Simulation summary

At the ωB97X-D3(BJ) level, the gas-phase silylation AlCl3 + Si2Cl6 → Al(SiCl3)Cl2 + SiCl4 shows an interatomic distance R(Al-Si) of the newly created bond in the first product of 2.41 Å, a Mayer bond order between the newly bonded Al and Si atoms in the first product of 0.87, a Hirshfeld stockholder charge on the first product's aluminum atom of 0.46 e, a r_Si–Cl (new bond in product 2) of 2.02 Å, a Mayer bond order of the second product's new silicon–chlorine bond of 1.25 and a charge on the silicon centre in the second product by Hirshfeld partitioning of 0.34 e.